Calculations on interstitial O near the Si(110)/SiO$_2$ interface (on the a-SiO$_2$ side, 4.8 Å from interface 1, bonds to Si: 2 at charge 0, 2 at charge -2) with HISS (remark: one site in one model; shallow levels aren't counted; the defect moves or rebonds away from this site; its depth differs with its charge) yield a stable charge state q for E$_F$ = E$_V$ (Si) of 0.00 e and a most stable charge state for a Fermi level at the Si conduction-band edge of -2 e.
Calculations on the reaction O(surface) + 2 HCl(g) → 2 Cl(surface) + H2O(g) on TiO$_2$-terminated tetragonal SrTiO$_3$(001), initially bare, with 7.4 O per nm² each replaced by 2 Cl (1.21 nm² surface cell) with rev-vdW-DF2//r²SCAN+rVV10 (remark: not checked against measurements; a rebuilt layer, which a real surface needn't reach) yield a coverage-averaged reaction energy, 0 → this coverage of -1.09 eV and a mean energy change of the reaction on going from 5.0 nm⁻² to this coverage of -0.51 eV.
Calculations on gaseous NbCl4(NCO) (name: tetrachloro(isocyanato)niobium) with binary-encounter-Bethe (BEB) theory on G0W0 levels//ωB97X-D3(BJ) (remark: not checked against measurements) yield a Maxwellian EII rate coefficient at kT_e = 2 eV of 3.4e-16 m³/s, a Maxwellian EII rate coefficient at kT_e = 3 eV of 3.5e-15 m³/s, a Maxwellian EII rate coefficient at kT_e = 5 eV of 2.6e-14 m³/s and a Maxwellian EII rate coefficient at kT_e = 10 eV of 1.5e-13 m³/s.
Calculations on an O atom (bonded to 1 In, 1 Ga and 2 Zn; 2.86 Å from the defect) at an O vacancy holding two H (charge +2; as one H on metal and a hydroxyl; the missing O was bonded to 3 In and 1 Zn; nearest metals In at 2.0 Å, Zn at 2.3 Å, In at 2.4 Å, In at 2.8 Å and Zn at 2.8 Å) in amorphous 2:1:3 indium-gallium-zinc oxide with LAK on r²SCAN geometries (remark: such values missed their lab check; a learned potential made the glass) yield a ¹⁷O quadrupolar coupling constant C_Q of -1.77 MHz.
Calculations on the reaction MoH2Cp2* + O* → MoH2(cyclo[CCHCHCHCH])(Cp)* + OH* on Mo(321) precovered with 10.8 O per nm² (surface cell area 1.67 nm²) with harmonic transition-state theory on rev-vdW-DF2 (remark: this method missed its lab check on clean surfaces' barriers; an adsorbate's ring lies on the surface, and has nearly left its metal; an adsorbed state may be short-lived; it may split as it lands; the barrier may be far too high, as the path may not begin at the reactant's lowest pose; may be too fast, as any rise to the separated fragments isn't counted) yield a common logarithm of the rate constant of the forward reaction in s⁻¹ per site, at 200 °C and unit coverages of -7.6, a common logarithm of the rate constant of the forward reaction in s⁻¹ per site, at 300 °C and unit coverages of -3.9 and a common logarithm of the rate constant of the forward reaction in s⁻¹ per site, at 400 °C and unit coverages of -1.4.
Calculations on a free-standing (011) slab of polar orthorhombic (Pca21) Hf$_{0.5}$Zr$_{0.5}$O$_2$ with 8 cation layers (clean slab, biaxial strain of -1.5%, polar axis along c, alternating Hf/Zr layers) with PBEsol on r²SCAN+rVV10 geometries (remark: not checked against measurements) yield an E$_{bulk}$(parent crystal, same strain) − E$_{bulk}$(monoclinic P21/c, unstrained) of 69.8 meV per cation.
Calculations on Ge on Ti's site in amorphous TiB2 (mean over sites) with PBEsol on r²SCAN geometries (remark: not checked against measurements; a learned potential made the glass; some hops differ from the host atom's; sites were chosen for an easy hop of the host's atom) yield a binding energy to a neighboring Ti vacancy (positive = attractive) of 0.18 eV.
Calculations on a Cu–N defect pair (Cu$_{i}$–N$_{O}$) in corundum (Al$_2$O$_3$) (charge -1, spin 1/2, about C1 symmetry, nucleus: O with 4 Al at 1.85 to 2.00 Å, 1.9 Å from the atom with the most spin) with PBEsol on HSE06 geometries (remark: this charge is never the stable one) yield a ¹⁷O isotropic hyperfine coupling constant of -37.2 MHz, a ¹⁷O anisotropic HFCC A$_{aniso}$ (A∥ = A$_{iso}$ + 2A_aniso) of -1.71 MHz, a ¹⁷O quadrupole coupling constant of 2.31 MHz and a spin density integrated over the atom's Voronoi cell of 0.016 electrons.
With RPBE//rev-vdW-DF2, we obtain for the reaction TiCpCl3* + H* → TiCpCl2* + HCl* on Al-terminated γ-TiAl(110) precovered with 6.6 H per nm² (surface cell area 1.37 nm²) (remark: the layer has a lower arrangement that the search missed; the path's real top is probably higher; only an estimate, as no saddle converged; it binds differently on the clean surface; the clean surface's value is doubtful) a ΔE$_a$,app (covered − clean), with gas-phase reference states of 0.26 eV.
With r2SCAN meta-GGA, we obtain for an O atom (bonded to 4 In; 3.99 Å from the defect) (the lower in coupling of 2 such) at interstitial H (charge -1; as a hydroxyl; nearest metals In at 2.4 Å, In at 2.5 Å, In at 2.7 Å, In at 2.9 Å and In at 2.9 Å) in In$_2$O$_3$ in the amorphous phase (remark: such values missed their lab check; a learned potential made the glass; it may ionize in a larger cell; metals trap two of the electrons, and in HSE06 such forms are almost never as stable as charge +1; includes a lasting rearrangement of the glass) a ¹⁷O quadrupolar coupling constant C_Q of 2.23 MHz and an EFG tensor asymmetry of 0.55.
Calculations on Cu at the Cd position in CdMg$_3$Te$_4$ in P-43m, No. 215 (alloy with an ordered atomic arrangement) with HSE06 hybrid DFT (remark: a charge may not be stable; this method missed its lab check) yield an upper limit of the stable charge-state range of 1 e.
With r2SCAN meta-GGA, we obtain for a H–Sn defect pair (H$_{i}$–Sn$_{C}$) in diamond (C) (net charge +1, approximate point group C3v) a H-C bond distance at the defect site of 1.032 Å and a net spin magnetic moment of 0 μ_B.